Calculated properties

Mn2CuGe (P4/mmm), neutral Ge vacancy, 32-atom cell; DFT-r2SCAN; density of states within about 0.4 eV of the Fermi energy 0.681 states/eV per atom; spin polarisation of the electronic states near the Fermi level -38.90 %; largest local magnetic moment (spin contribution) 3.784 μ_B
NiVSi (P3m1, No. 156), Al-on-Si substitution (Al_Si) (next to 4 Ni and 6 V), substituted fraction x = 1/12; N12; density of states within about 0.4 eV of the Fermi energy 0.784 states/eV per atom; spin polarisation of the electronic states near the Fermi level -0.57 %; total magnetization of the cell 1.939 μ_B; largest local magnetic moment (spin contribution) 0.279 μ_B
WNb2Se2Te4 (P3m1, No. 156), neutral Se vacancy (VSe) (site 2 of 2), supercell of 36 atoms; rVV10; density of states within about 0.4 eV of the Fermi energy 0.751 states/eV per atom
In2AgBa2 (C2/m, No. 12), Mg-on-In substitution (MgIn) (3-fold site), substituted fraction x = 1/12; HISS; density of states within about 0.4 eV of the Fermi energy 0.454 states/eV per atom
Nb5Si3 (I4/mcm), Sc substituting for Nb (site 3 of 3), 10% Sc; vdW-DF-cx; density of states within about 0.4 eV of the Fermi energy 0.402 states/eV per atom
Pd3Cr (Fmmm, No. 69), neutral O at an interstitial site (O_i), supercell of 32 atoms; optPBE-vdW; density of states within about 0.4 eV of the Fermi energy 1.143 states/eV per atom; total magnetization of the cell 0.060 μ_B; largest local magnetic moment (spin contribution) 2.968 μ_B
Sn3IrCa (I4mm, No. 107), neutral antisite Ir on the Ca sublattice (IrCa), supercell of 25 atoms; r²SCAN+SOC; density of states within about 0.4 eV of the Fermi energy 0.419 states/eV per atom
TaZr2Hf2S10 (P-3m1, No. 164), neutral S vacancy (VS) (site 5 of 5), supercell of 45 atoms; DFT (LDA); density of states within about 0.4 eV of the Fermi energy 0.354 states/eV per atom
AlMn3B4 (Pmmm, No. 47), neutral B vacancy (VB) (3-fold site), supercell of 32 atoms; DFT-r2SCAN; density of states within about 0.4 eV of the Fermi energy 0.547 states/eV per atom; spin polarisation of the electronic states near the Fermi level -12.71 %
Cu4LaAsP2 (P4/nmm, No. 129); r²SCAN+SOC; density of states within about 0.4 eV of the Fermi energy 0.169 states/eV per atom
Ti5Ge3 (P6_3/mcm, No. 193), vanadium-on-Ti substitution (8-fold site), substituted fraction x = 1/20; DFT-r2SCAN; density of states within about 0.4 eV of the Fermi energy 0.672 states/eV per atom
SnPt2Sb3 (Pm, No. 6), Pb-on-Sb substitution (PbSb) (site 3 of 3), 4.17% Pb-doped; DFT-r2SCAN; density of states within about 0.4 eV of the Fermi energy 0.267 states/eV per atom